rhombohedral yttrium silver oxide (YAgO2) (R-3m) by HSE06 hybrid DFT → n-type Fermi surface complexity factor Nv*K* from HSE06 1.1, minimum eigenvalue of the electron effective mass tensor at the HSE06 level 0.38 m₀, me* (HSE06, heaviest direction) 0.96 m₀, assured electron complexity factor (HSE06) 1.1, assured DOS mass md* for electrons from HSE06 0.68 m₀, minimum vertical separation between the two lowest conduction bands near the CBM (HSE06, up to 5 eV) 3.25 eV
monoclinic Bi2Ge2O7 (C2/m) by HSE06 hybrid DFT → n-type Fermi surface complexity factor Nv*K* from HSE06 1, minimum eigenvalue of the electron effective mass tensor at the HSE06 level 0.44 m₀, me* (HSE06, heaviest direction) 0.93 m₀, HSE06 minimum direct CB1–CB2 splitting near the CBM 1.55 eV, assured electron complexity factor (HSE06) 1, assured DOS mass md* for electrons from HSE06 0.58 m₀
tetragonal silver cadmium oxide (Ag2CdO4) (I4_1/amd) by HSE06 hybrid DFT → n-type Fermi surface complexity factor Nv*K* from HSE06 6.4, minimum eigenvalue of the electron effective mass tensor at the HSE06 level 0.82 m₀, me* (HSE06, heaviest direction) 10.57 m₀, HSE06 minimum direct CB1–CB2 splitting near the CBM 0.00 eV, assured electron complexity factor (HSE06) 6.4, assured DOS mass md* for electrons from HSE06 4.11 m₀
orthorhombic magnesium zinc oxide (Mg3ZnO4) (Pmn2_1) by HSE06 hybrid DFT → n-type Fermi surface complexity factor Nv*K* from HSE06 1, minimum eigenvalue of the electron effective mass tensor at the HSE06 level 0.35 m₀, me* (HSE06, heaviest direction) 0.36 m₀, assured electron complexity factor (HSE06) 1, assured DOS mass md* for electrons from HSE06 0.35 m₀, minimum vertical separation between the two lowest conduction bands near the CBM (HSE06, up to 5 eV) 3.86 eV